{"compound": "trigonal AlGaLa2Ni4", "space_group": "P-3m1", "method": "r²SCAN", "unscreened plasma energy of free electrons [eV]": 4.41, "least unscreened plasma energy over polarisations [eV]": 3.39, "lowest plasmon [eV]": 12.55, "plasmonic quality −ε1/ε2 at 633 nm": 0.12, "sunlight absorbed by an opaque piece [%]": 41, "daylight through a 10 nm film [%]": 29}
{"compound": "monoclinic CoI4Rb2", "space_group": "P2_1/m", "method": "r2SCAN+U+rVV10", "elastic constant (C44) [GPa]": 5.7, "elastic constant (C55) [GPa]": 7.8, "elastic constant (C66) [GPa]": 1.8, "elastic constant (C15) [GPa]": -5.3, "elastic constant (C25) [GPa]": 0.6, "elastic constant (C35) [GPa]": 3.2}
{"compound": "hexagonal Rb3Sb", "space_group": "P63/mmc", "method": "r2SCAN+rVV10", "elastic constant (C11) [GPa]": 23.1, "elastic constant (C12) [GPa]": 10.6, "elastic constant (C13) [GPa]": 3.7, "elastic constant (C33) [GPa]": 26.3, "elastic constant (C44) [GPa]": 4.0}
{"compound": "trigonal HInSnSr", "space_group": "P3m1", "method": "r2SCAN+rVV10", "energy above hull [meV/atom]": 0.0, "cohesive energy [eV/atom]": 3.10, "density [g/cm³]": 5.50, "formation energy with spin-orbit coupling [eV/atom]": -0.508}